Simulation summary

(2×2) phase of fcc-site O on Ir(111) at 1/4 ML coverage, intact adsorbed RuO4, coverage 0.98 per nm²
functional: r2SCAN on r2SCAN+rVV10 geometries
remark: a bond of the surface opens
work function with the adsorbate: 6.11 eV

O(2×2)/Ru(0001) surface with hcp-site O at 1/4 ML coverage, reacted SiH2I2 (split into HISi (on O and Ru), H (on Ru) and I (on Ru)), coverage 0.99 per nm²
functional: r2SCAN on r2SCAN+rVV10 geometries
remark: other products may be lower
work function with the adsorbate: 4.94 eV

pristine cobalt (0001) substrate, reacted AlMe2Cl (split into CH3Al (on Co), CH3 (on Co) and Cl (on Co)), coverage 1.19 per nm²
functional: r2SCAN on r2SCAN+rVV10 geometries
remark: other products may be lower
work function with the adsorbate: 4.33 eV

RuAl(110) (clean surface), intact adsorbed NiCp2, coverage 1.00 per nm²
functional: r2SCAN on r2SCAN+rVV10 geometries
remark: partly dissociated, with a bond stretched by over 18%
work function with the adsorbate: 3.68 eV

O(2×1)/Mo(110) with threefold-hollow adsorption at θ_O = 0.5, intact adsorbed BuOH, coverage 0.89 per nm²
functional: r2SCAN on r2SCAN+rVV10 geometries
work function with the adsorbate: 4.15 eV

bare CoSi2(111), ending in a Si-Co-Si trilayer, reacted Cl2 (split into 2 × Cl (on Co and Si)), coverage 0.91 per nm²
functional: r2SCAN on r2SCAN+rVV10 geometries
remark: other products may be lower
work function with the adsorbate: 5.13 eV

pristine tungsten (110) substrate, reacted MoOCl4 (split into Cl2Mo (on W), O (on W) and 2 × Cl (on W)), coverage 0.88 per nm²
functional: r2SCAN on r2SCAN+rVV10 geometries
remark: other products may be lower
work function with the adsorbate: 4.60 eV

pristine rhodium (111) substrate, intact adsorbed hexafluoroacetylacetone (enol), coverage 1.01 per nm²
functional: r2SCAN on r2SCAN+rVV10 geometries
work function with the adsorbate: 5.40 eV

pristine aluminum (111) substrate, intact adsorbed aniline, coverage 0.91 per nm²
functional: r2SCAN on r2SCAN+rVV10 geometries
work function with the adsorbate: 3.27 eV

bare C54-TiSi2(001), intact adsorbed thiophene, coverage 0.64 per nm²
functional: r2SCAN on r2SCAN+rVV10 geometries
remark: the thin slab distorts; the surface is metastable, as it has a lower form
work function with the adsorbate: 3.60 eV

bare NiAl(110), intact adsorbed SiCl2, coverage 1.08 per nm²
functional: r2SCAN on r2SCAN+rVV10 geometries
work function with the adsorbate: 5.04 eV

pristine platinum (111) substrate, adsorbed product of the step Mo(CO)6 → Mo(CO)5* + CO*, coverage 0.94 per nm²
functional: r2SCAN on r2SCAN+rVV10 geometries
remark: the program warned about the relaxation's electronic state; the product may have lower forms
work function with the adsorbate: 5.98 eV

pristine copper (111) substrate, adsorbed product of the step EtSH → SEt* + H* (EtSH dissociates at a bond to H), coverage 1.14 per nm²
functional: r2SCAN on r2SCAN+rVV10 geometries
remark: the product may have lower forms
work function with the adsorbate: 4.31 eV